DFT results

Ra₂GaGeN (space group No. 11) | r2SCAN with spin–orbit coupling | hole-band spin splitting 0.00 meV | valence-band linear Rashba/Dresselhaus spin-splitting coefficient 0.00 eV Å | conduction band spin-splitting energy 0.00 meV | conduction-band spin-splitting constant α 0.00 eV Å